Task: estimate the rev-vdW-DF2//r²SCAN+rVV10 result for the reaction O-Hf(NEtMe)3* + AcOH → O-Hf(NEtMe)2(OAc)* + HNEtMe (co-reactant's ligand exchange; following O-H* + Hf(NEtMe)4 → O-Hf(NEtMe)3* + HNEtMe; the grafted Hf is bonded to one O and one OH of the surface) on hydroxylated (101) surface of α-cristobalite SiO2, 4.9 OH nm⁻², all single silanols (surface cell area 1.63 nm²) (remark: not checked against measurements; includes a rearrangement after desorption; other bonds change too).
Answer: ΔE_des of the gaseous product -0.19 eV